Q: What does PBEsol give for baddeleyite-type TiO2 (P21/c) (remark: doubtful)?
A: The hole mass (harmonic mean over directions) is 1.487 m_e.
When TiO2 (anatase, I41/amd) is measured, the hole mass is 0.8 m_e.

Task: estimate the PET-OMat-S (machine-learned potential) result for Ga3Ir3NbTa2 (Amm2) (Amm2 order with 0% unlike pairs).
Answer: volume 16 Å³ per atom

Q: What does rVV10 give for Pd2HfGe2 (I4/mmm)?
A: The formation energy is -0.3 eV per atom.

Q: What does r²SCAN+rVV10 give for AuIrCa (Imma)?
A: The density of states within about 0.2 eV of the Fermi level is 0.733 states/eV per atom.

Task: estimate the r2SCAN result for NiGe2 (C2/m) (+3% uniaxial strain along [100], other dimensions held).
Answer: density of states within about 0.2 eV of the Fermi level 0.329 states/eV per atom, energy relative to the unstrained cell 7.496 meV/atom and uniaxial stress, positive in tension 5.331 GPa

Task: estimate the LDA result for C2Cl4N3P (Cmcm).
Answer: theoretical band gap 3.6 eV

Q: What does WC give for BiAgBa (P63/mmc)?
A: The formation energy is -0.7 eV per atom.

Q: What does r2SCAN give for Ga4NPAs2 (I-42m)?
A: The density is 5.221 g/cm³, the mean distance to the nearest neighbour is 2.267 Å, the lattice constant a is 5.349 Å and the lattice constant c is 21.06 Å.

Task: estimate the SOGGA result for TiCo3CuAl (Amm2).
Answer: density of states within about 0.2 eV of the Fermi level 0.983 states/eV per atom, spin polarisation near the Fermi level -39.66 % and largest spin moment on one atom 0.978 μB

Q: What does r2SCAN give for Si5Ge6C (P3m1) (-1.5% uniaxial strain along [0001])?
A: The lattice constant a is 3.839 Å, the lattice constant c is 18.50 Å, the density is 4.136 g/cm³, the mean distance to the nearest neighbour is 2.284 Å, the shortest distance from C to its first shell of neighbours is 1.993 Å and the longest distance from C to its first shell of neighbours is 1.993 Å.

Q: What does r2SCAN give for MnBBiO (Pmc21) (remark: doubtful: it includes the strain energy of another functional's geometry)?
A: The formation energy is -0.5 eV per atom.

Task: estimate the SevenNet-l3i5 (machine-learned potential) result for In3NP2 (P3m1) (-1.6% biaxial strain in the (0001) plane).
Answer: energy relative to the unstrained cell 4.648 meV/atom and mean in-plane stress, positive in tension -2.125 GPa

Q: What does r2SCAN give for TlInAl2Po4 (P4/nbm)?
A: The energy relative to the I422 order is 0.240 meV/atom.

Q: What does r2SCAN give for ordered Cs0.5K0.5AuCl4 (C2) (+4.5% shear strain between [010] and [001]) (remark: doubtful)?
A: The mean electron effective mass is 4.93 electron masses.

Task: estimate the HSE06 result for Al2LuLaO6 (P-3m1) (at 20 GPa).
Answer: theoretical smallest direct gap 5.924 eV

Task: estimate the HSE06 result for In3NaP2Te2 (P-4m2).
Answer: theoretical band gap 1.3 eV